Computed values

Calculations on interstitial fluorine diffusion in orthorhombic Si₂N₂O (-1 charge state) with CCSD(T) embedded in RPA+ (remark: this method missed its lab check) yield an activation energy for migration along [0 0 1] of 1.01 eV.
With HSE06, we obtain for interstitial silicon diffusion in zincblende BN in F4̄3m (neutral) (remark: At the highest saddle the closed shell isn't the lowest electronic state) a migration barrier for 3D percolation of 5.92 eV.
With r²SCAN, we obtain for interstitial antimony diffusion in rutile SnO₂ in P4₂/mnm (+5 charge state) (remark: In r2SCAN a form with the displaced host atom further from the guest, or the host further rearranged, lies up to 0.4 eV below the lowest compact form) a migration barrier Em in the [0 0 1] direction of 1.76 eV and an upper limit on E_mig for 3D diffusion of 1.91 eV.
Calculations on interstitial iron diffusion in gallium arsenide (GaAs) (+1 charge state, unpaired electrons: 3) with HSE06 (remark: The search reached its limit of time before it had tried every likely hop, so a lower path is likelier than usual) yield a migration barrier for 3D percolation of 0.47 eV.